DFT results

otherwise H-covered Si(110), band of the torsion of SiH bonded to Si (mixed with the bend of H bonded to two Si; one mode per cell) at the reacting site after the step SiH2CH3* → SiH* + CH4(g) (at two bonded surface atoms (Si-SiH2CH3 and Si-H)), 1.3 nm² cell | r2SCAN+rVV10 (remark: the product may have lower forms) | harmonic normal-mode frequency 518 cm⁻¹ | harmonic freq. (deuterated, H → D) 382 cm⁻¹
β-Si₃N₄(0001) functionalized with NH₂ at 6.0/nm² and NH at 6.0/nm², band of the free N-H stretch of weakly hydrogen-bonded NH2 bonded to Hf and Si (one mode per cell) at the reacting site before the step N-HfCl3* + NH3 → N-HfCl2(NH2)* + HCl (earlier: HfCl4 binds at N-H and loses Cl as HCl), cell area 1.5 nm² | PBEsol (remark: such values missed their lab check in r2SCAN+rVV10) | harmonic normal-mode frequency 3369 cm⁻¹
amorphous SiO2 with 4.1 OH per nm², band of the O-H stretch of OH bonded to Si (2 modes per cell) at the reacting site before the step O-H* + SiPh(OMe)3 → O-SiPh(OMe)2* + MeOH, 1.5 nm² cell | PBEsol (remark: such values missed their lab check in r2SCAN+rVV10; one small patch, and a learned potential made the glass) | intensity-weighted mean harmonic frequency 3742 cm⁻¹
zinc-blende SiGe (space group F-43m), Ga on Si's site next to interstitial H, an ordered alloy, charge 0, Cs symmetry, local vibrational mode: the highest of 4 found about its light atoms, mainly a stretch of Ge-H | r2SCAN (remark: rough, as the stretch pulls hard on its neighbours) | mode frequency (harmonic) 2182 cm⁻¹ | harmonic wavenumber for a supercell of 64 lattice sites with single-k-point sampling 2078 cm⁻¹ | harmonic LVM frequency ω after D-for-H substitution at the defect 1548 cm⁻¹
hydroxylated alpha-Al₂O₃ (0001) carrying 15.3 × 10¹⁴ bridging OH/cm², band of the bend of CH bonded to two C (the 6th highest in wavenumber of 7 such; one mode per cell) at the reacting site after the step O-H* + Hf(MeCp)2Me(OMe) → O-Hf(MeCp)2(OMe)* + CH4, cell area 1.4 nm² | r2SCAN+rVV10 (remark: such values missed their lab check in r2SCAN+rVV10; the product may have lower forms) | harmonic normal-mode frequency 805 cm⁻¹
adsorbate-free Ru(0001), band of the skeletal bend at C bonded to two C and N (mixed with the skeletal bend at CH bonded to two C and Ru; the highest in wavenumber of 3 such; one mode per cell) at the reacting site after the step aniline → NHPh* + H* (aniline dissociates at a bond to H), cell area 1.0 nm² | rev-vdW-DF2 (remark: such values missed their lab check in r2SCAN+rVV10; the product may have lower forms) | harmonic normal-mode frequency 648 cm⁻¹
2H-MoS₂, interstitial H, 2H polytype, at the measured lattice, charge 0, Cs symmetry, local vibrational mode: the 3rd highest of 3, a bend or wag of H across its bond to S | r2SCAN | mode frequency (harmonic) 530 cm⁻¹
HfO₂(1̄11) (monoclinic, hydroxylated, terminal OH 2.3/nm², bridging OH 2.3/nm²), loss peak (mostly the O-H stretch of hydrogen-bonded OH bonded to two Hf) in the infrared difference spectrum (after less before, reacting groups only, field normal to the surface, 20 cm-1 line width) of the step O-H* + MoO2Cl2 → O-MoO2Cl* + HCl, cell area 1.3 nm² | r2SCAN+rVV10 (remark: such values missed their lab check in r2SCAN+rVV10; the product may have lower forms) | harmonic normal-mode frequency 3110 cm⁻¹
gaseous AsCl3, name: arsenic trichloride | ωB97X-D3(BJ) | harmonic frequency 1 of 6 (lowest to highest) 157 cm⁻¹ | harmonic frequency 2 of 6 (lowest to highest) 158 cm⁻¹ | harmonic frequency 3 of 6 (lowest to highest) 202 cm⁻¹ | harmonic frequency 4 of 6 (lowest to highest) 416 cm⁻¹ | harmonic frequency 5 of 6 (lowest to highest) 416 cm⁻¹ | harmonic frequency 6 of 6 (lowest to highest) 442 cm⁻¹
Ge(100)-(2×1), with one SH and one H on each dimer, and every SH on the same side of the row, band of the S-H stretch of SH bonded to Ge (4 modes per cell), 1.3 nm² cell | rev-vdW-DF2 | intensity-weighted mean harmonic frequency 2480 cm⁻¹
amorphous InGaZnO4 with 6.9 OH per nm², band of the O-H stretch of hydrogen-bonded OH bonded to In and Zn (one mode per cell), 1.2 nm² cell | PBEsol (remark: such values missed their lab check in r2SCAN+rVV10; one small patch, and a learned potential made the glass) | harmonic normal-mode frequency 3444 cm⁻¹
zinc-blende InP, C replacing P, charge -1, Td symmetry, local vibrational mode: the only one, 3-fold degenerate | RPBE at r2SCAN's lattice | harmonic wavenumber for a supercell of 64 lattice sites with single-k-point sampling 523 cm⁻¹